DFT results

- monoclinic SnGeSi2O8 (space group C2), neutral oxygen vacancy (VO) (site 2 of 4), supercell size: 24 atoms: GGA-PBEsol theoretical widest gap near the Fermi level 3.221 eV, theoretical gap between filled and empty levels 3.221 eV
- YNbSe4 (space group P2/m), Ti substituting for Nb, 1 in 4: optB88-vdW density of states within about 0.4 eV of the Fermi level 0.266 states/eV per atom
- HfZr2TiO8 (space group C222): r²SCAN electron effective mass 0.94 electron masses
- orthorhombic Ta2O5 (ditantalum pentoxide) (space group Cmmm), (010) facet, 6.5-Å-thick slab: GGA-PBE (remark: doubtful: it includes the strain energy of another functional's geometry) surface energy 0.67 J/m²
- SnGe (space group F-43m), (110) surface, 8.6 Å film, hydrogen-capped: GGA-PBEsol ionization energy 4.47 eV
- monoclinic ordered Sb2S1.5Te1.5 (space group Cm), nanosheet, 1-layer slab: PBE+D3(BJ) hole mass (harmonic mean over directions) 0.356 m_e
- trigonal GaInPAs (space group P3m1), neutral indium vacancy (VIn) (next to 4 As), supercell size: 36 atoms: PBE+D4 (remark: doubtful) net spin moment of the cell 0.000 μB, largest spin moment on one atom 0.000 μB
- orthorhombic Zr4CN3 (space group Cmmm): r²SCAN formation energy -1.76 eV per atom